Calculations on an O atom (of a hydroxyl; neighbours Zn at 1.95 Å (which has 4 O), In at 2.11 Å (6 O), In at 2.41 Å (6 O); H at 0.979 Å; 0.98 Å from the defect) at interstitial H (charge +1; as a hydroxyl; nearest metals Zn at 2.3 Å, Zn at 2.5 Å, In at 2.5 Å, In at 2.6 Å and In at 2.8 Å) in amorphous InGaZnO4 with r2SCAN meta-GGA (remark: such values missed their lab check; a learned potential made the glass) yield a ¹⁷O quadrupolar coupling constant C_Q of -4.90 MHz and a η (EFG) of 0.33. Calculations on hexagonal Si2V (P6222) (no deviation from stoichiometry) with r²SCAN + transition-state theory with r²SCAN vibrations (remark: this method missed its lab check on diffusion in compounds; leaves out a mechanism that could be faster; a lower path may exist; uses lower magnetic states in which it wasn't relaxed) yield an in-plane (basal) diffusion activation energy Q at 300 °C for net transport of entire formula units (not tracer diffusion) of 6.85 eV, a log10 D of whole formula units (D in cm²/s, net transport, not tracer) at 100 °C, perpendicular to the c axis of -90.8, a log10 D of whole formula units (D in cm²/s, net transport, not tracer) at 300 °C, perpendicular to the c axis of -58.5, a log10 D of whole formula units (D in cm²/s, net transport, not tracer) at 400 °C, perpendicular to the c axis of -49.6, a basal-plane Arrhenius prefactor of the formula-unit diffusivity for net mass transport, non-tracer of 50 cm²/s and a ΔV* of the net-transport diffusivity of whole formula units (not tracer), in the basal plane of 1.34 atomic volumes.